Computed values

Task: estimate the LDA (VWN) result for a sheet of PtS2Se2Zr (Pm, No. 6) (1 layer).
Answer: calculated minimum direct energy gap 0.970 eV